With r2SCAN, we obtain for rhombohedral Ti2FeZn3 (space group R-3m) a largest spin moment on one atom of 2.587 μB.

With HSEsol, we obtain for trigonal HfMoS3Te (space group P3m1) a density of states within about 0.2 eV of the Fermi level of 0.228 states/eV per atom.

With LDA, we obtain for NaMoTl2F6 (space group Fm-3m) a largest spin moment on one atom of 2.520 μB.

With SevenNet-l3i5 (machine-learned potential), we obtain for FeIr7 (space group Fm-3m) (at 20 GPa) (remark: not the ground state) a lowest optical phonon at the zone centre (negative if imaginary) of 64.67 cm⁻¹.

Calculations on rhombohedral CdZn3O4 (space group R3m) (-2.4% biaxial strain in the (11-20) plane, other dimensions held) with r2SCAN yield a lowest optical phonon at the zone centre (negative if imaginary) of 23.62 cm⁻¹.

Calculations on orthorhombic CuPt (space group Pmma) with r2SCAN yield a formation energy of -0.1 eV/atom.

With HSE06, we obtain for orthorhombic Mg4ZnS2Se3 (space group Imm2) (-1.5% biaxial strain in the (001) plane) a theoretical smallest direct gap of 3.603 eV.

With LDA, we obtain for trigonal Ir4S3OCl4 (space group P3m1) a hole mass (harmonic mean over directions) of 1.264 m_e.

Calculations on orthorhombic mercury telluride (HgTe) (space group Pmmn) with HSE06 yield a theoretical smallest direct gap of 0.476 eV. In the lab, HgTe (zincblende, F-43m) shows a band gap of 0.0 eV (298 K, zero-gap, direct).

With r2SCAN, we obtain for monoclinic V4InGa (space group C2/m) a mean distance from the V site to its 12 nearest neighbours of 2.777 Å.

Calculations on orthorhombic TaRuZnNi (space group Pmmm) with PBEsol yield a resistivity at 300 K of 23 μΩ cm.

Calculations on cubic aluminum antimonide (AlSb) (space group F-43m) with PBEsol yield a mean lattice thermal conductivity at 300 K of 41.38 W/(m K) and a mean lattice thermal conductivity at 300 K with a single isotope of each element of 42.30 W/(m K). As measured, it has a thermal conductivity of 0.56 W/(cm K), or 56 W/(m K) (zincblende, 300 K).